First-principles data

rhombohedral KYS<sub>2</sub>O<sub>8</sub> (space group #148) / DFT (r2SCAN) / field gradient Vzz (K) 1.33 ×10²¹ V/m² / field gradient's asymmetry (K) 0.00 / quadrupole coupling size (K) 1.93 MHz / highest NQR line (K) 0.967 MHz / field gradient Vzz (Y) -2.19 ×10²¹ V/m² / field gradient's asymmetry (Y) 0.00